crystal	space group	case	method	remark	surface energy [J/m²]
Cu$_{16}$Cd$_{8}$Sn$_{7}$RuTe$_{16}$S$_{16}$ (100) surface	No. 42	-	r²SCAN+rVV10	-	0.52
TaRu$_{3}$ (10$\bar{1}$0) surface	No. 187	-	DFT (r2SCAN)	-	2.54
B2 YAu (110) surface	No. 221	-	DFT (r2SCAN)	-	1.07
NaAu$_{2}$Zn$_{9}$ (100) surface	No. 141	-	DFT (r2SCAN)	perhaps lowered by a distortion	0.87
C$_{6}$Te$_{2}$F$_{12}$ (012) surface	No. 14	-	r²SCAN+rVV10	-	0.12
ZrTiZn$_{2}$ (102) surface	No. 123	-	DFT (r2SCAN)	-	1.97
double perovskite Ca$_{2}$MgIrO$_{6}$ (10$\bar{1}$) surface	-	-	DFT (r2SCAN)	-	1.37
LiTaO$_{2}$ (0001) surface	No. 194	-	r²SCAN+U	may be polar	2.17
Cu$_{2}$InAlSe$_{2}$S$_{2}$ (11$\bar{1}$) surface	No. 5	-	DFT (r2SCAN)	-	0.46
NbCo2B4	Immm	(015) surface, no spin	DFT (r2SCAN)	-	2.96
Cu$_{2}$VO$_{3}$(AsO$_{4}$)	No. 9	(010) facet	r²SCAN+U+rVV10	perhaps lowered by a distortion	0.74
cobalt carbodiimide (20$\bar{2}$1) surface	No. 194	-	DFT (r2SCAN)	may be polar	0.76
HfNiGa (20$\bar{2}$1) surface	No. 189	spin polarization neglected	DFT (r2SCAN)	-	2.14
AlS	P63/mmc	(0001) surface	DFT (r2SCAN)	-	0.03
Ta$_{18}$WGe$_{11}$ (11$\bar{1}$) surface	No. 5	-	DFT (r2SCAN)	-	1.92
Th$_{2}$CI$_{3}$ (20$\bar{1}$) surface	No. 12	-	r²SCAN+D4	-	0.10